First-principles data

| formula | symmetry | case | functional | remark | result |
|---|---|---|---|---|---|
| aqueous reaction H3PO4 + Si(OH)2(NHSiH3)(OP(O)(OH)2) → SiH3(NH2) + Si(OH)2(OP(O)(OH)2)2 | - | undissociated species, c = 1 mol/L, pure H2O as implicit solvent only | DLPNO-CCSD(T)/CBS//B3LYP-D4 plus ωB97M-V/SMD solvation | checked against only a few measurements | G(products) − G(reactants) at 25 °C -42.6 kJ mol⁻¹ |
| LuPt | Pnma | r2SCAN structure, axes b < c < a | r²SCAN | - | ρ₀λ product along a (constant mean free path approximation) 14.7 ×10⁻¹⁶ Ω m²; ρ₀λ product along b (constant mean free path approximation) 11.9 ×10⁻¹⁶ Ω m²; (ρ₀λ)_c, constant mean free path 22.4 ×10⁻¹⁶ Ω m²; ρλ (constant λ, from direction-averaged σ) 15.2 ×10⁻¹⁶ Ω m² |
| gas-phase reaction BiH2(SiMe3) → BiH + SiHMe3 | - | - | ωB97M-V//PBE0-D3(BJ) | not checked against measurements; spin-orbit coupling is treated only roughly | heat of reaction at 298 K (ΔH, negative if exothermic) 37.8 kJ mol⁻¹; Δ_rG (298 K, 1 bar) 2 kJ mol⁻¹; Δ_rG (500 K, 1 bar) -24 kJ mol⁻¹; Δ_rG (700 K, 1 bar) -48 kJ mol⁻¹ |
| gas-phase reaction MnCp(CO)2(OH2) → MnCp(CO)(OH2) + CO | - | - | a collision-limit estimate on CCSD(T)//PBE0-D3(BJ) | not checked against measurements; a ground state's spin is unsure; a large T1 diagnostic | log₁₀ of the upper-bound high-pressure-limit rate coefficient in s⁻¹ at 200 °C 1.4; log₁₀ of the upper-bound high-pressure-limit rate coefficient in s⁻¹ at 300 °C 4.9; log₁₀ of the upper-bound high-pressure-limit rate coefficient in s⁻¹ at 400 °C 7.3 |
| hydroxylated monoclinic ZrO2(-111) facet bearing 4.5 bridging OH groups per square nanometer | - | reaction [C4H10O3P]H* + MoO2Cl2 → [C4H10O3P]MoO2Cl* + HCl at a full inhibitor layer of butylphosphonic acid (bound by BuPO3H2 + OH* → PC4H10O3* + H2O; 4.5 per nm²), 1.33 nm² surface unit cell | HSE06-D3(BJ)//r2SCAN+rVV10 | not checked against measurements; a chelated product may be lower; the reference layer relaxed to a lower form | reaction energy to the adsorbed products, relative to the separated reactants -0.40 eV |
| fluorinated rutile GeO2(110), with 5.6 terminal F and 5.6 bridging F per nm² | - | etch step *GeF2 + HCl(g) → *GeF2-Cl + H (on 1 O) (HCl splitting its H-Cl bond), at a site with one Ge that starts bonded to O at 1.84, O at 1.84, O at 1.86, O at 1.86, F at 1.92 and F at 1.92 Å, 1.07 nm² cell | rev-vdW-DF2//r2SCAN+rVV10 | not checked against measurements; sensitive to the slab's thickness | energy change on adsorption of the intact reactant (negative if bound) -0.23 eV |
| amorphous InGaZnO4 generated with a cooling rate of 270 K/ps | - | O atom (bonded to 1 In, 2 Ga and 1 Zn; to 1 In, 1 Ga and 1 Zn without the defect; 3.07 Å from the defect) at an O vacancy (charge +2; the missing O was bonded to 1 In, 1 Ga and 2 Zn; nearest metals Zn at 1.6 Å, In at 2.3 Å, Zn at 2.3 Å, Ga at 2.7 Å and In at 3.4 Å) | HSE06 on r2SCAN geometries | such values missed their lab check; a learned potential made the glass | ¹⁷O C_Q 3.51 MHz |
| amorphous In-Ga-Zn oxide (In:Ga:Zn = 1:1:2) | - | Zn atom (bonded to 4 O at 1.90 to 2.03 Å) (the higher in coupling of 2 such), defect-free, quenched sample 1 | r2SCAN with semicore states | such values missed their lab check; a learned potential made the glass | C_Q(⁶⁷Zn) 20.9 MHz |
| short-circuited metal-insulator-metal stack (metal: Mo(110), insulator: wurtzite AlN(0001)) | - | 8 cation planes thick, bcc Mo strained to fit the film, abrupt single-domain model, polarized from bottom to top, with one N moved from the film's outermost layer into the electrode at the top interface, one per 42 Å², neutral cell, planes counted from the interface that the polarization points away from | r2SCAN+rVV10 | not checked against measurements | layer-averaged cation Bader charge (cation layer 1) 2.38 e; layer-averaged cation Bader charge (cation layer 2) 2.40 e; layer-averaged cation Bader charge (cation layer 3) 2.40 e; layer-averaged cation Bader charge (cation layer 4) 2.40 e; layer-averaged cation Bader charge (cation layer 5) 2.40 e; layer-averaged cation Bader charge (cation layer 6) 2.39 e |
| amorphous MoO3 with 4.1 OH per nm² (a model of molybdenum's native oxide) | - | reaction O-H* + HfCp2Me2 → O-Hf(C5H5)Me2* + CpH (HfCp2Me2 = bis(cyclopentadienyl)dimethylhafnium), 1.46 nm² cell | HSE06-D3(BJ)//r2SCAN+rVV10 | not checked against measurements; one patch of a glass that a learned potential made | reaction energy to the fully separated products, referenced to the separated reactants -0.70 eV |
| amorphous Si3N4 with 4.3 NH2 and 4.3 NH per nm² | - | surface N atom (bonded to H and 2 Si, and to Si of the adsorbate; 1.0 Å below the adsorbate-free surface's top heavy atom) beside intact adsorbed SiH2I2, coverage 0.86 per nm² | PBEsol ΔSCF on r2SCAN+rVV10 geometries | its lab check passed, but had no case like this; one small patch, and a learned potential made the glass; the surface is metastable, as it has a lower form; partly dissociated, with a bond stretched by over 18% | N 1s core-level binding energy (CLBE, from the surface's pre-adsorption vacuum level, aligned to one measured peak) 402.51 eV; N 1s BE shift from the substrate signal 1.35 eV |
| neutral O atom interacting with a neutral Tl atom in vacuum | - | lowest-energy state found, with respect to the isolated atoms | scalar-relativistic ωB97M-V | not checked against measurements; lacks spin-orbit coupling, which matters here | interatomic potential energy U(r) at r = 1.4 Å 6.939 eV; interatomic potential energy U(r) at r = 1.5 Å 2.422 eV; interatomic potential energy U(r) at r = 1.6 Å -0.247 eV; interatomic potential energy U(r) at r = 1.8 Å -2.567 eV |
| amorphous SiO2 with 4.1 OH per nm² | - | F atom (in F4W; bonded to W; one of 4 alike) of the adsorbed product of the step O-H* + O-WF5* → (O)2WF4* + HF (earlier: WF6 binds at O-H and loses F as HF), coverage 0.69 per nm² | r2SCAN on r2SCAN+rVV10 geometries | one small patch, and a learned potential made the glass; the surface is metastable, as it has a lower form; the product may have lower forms | Bader charge on F in the ground state -0.62 e; final-state partial charge on F from Bader analysis, including the charge of the core hole 0.03 e; ΔN_Bader of the adsorbate (core-hole state minus ground state, overestimates charge transfer) 0.24; peak-to-peak variation of the initial-state fluorine 1s shift among like atoms 0.46 eV |
| CH2CHOH/Rh(111) | - | - | r2SCAN+rVV10//rev-vdW-DF2 | the same calculation in rev-vdW-DF2 missed its lab check; the slab's lower magnetic state isn't used | ΔE_ads (negative for stable adsorption) -1.61 eV; reaction energy to form it from the gases CH4, H2O and H2 1.67 eV |
| B2 MgAu | - | structure optimized with r2SCAN | PBEsol + Boltzmann transport with a constant relaxation time | the same calculation in r2SCAN missed its lab check on Hall coefficients for a constant mean free path | low-field Hall coefficient R_0 at T = 295 K -0.595 ×10⁻¹⁰ m³/C |
| gas-phase reaction HCHO → CO + H2 | - | - | ωB97M(2)//PBE0-D3(BJ) | not checked against measurements | ΔH_rxn at 298 K -2.0 kJ mol⁻¹ |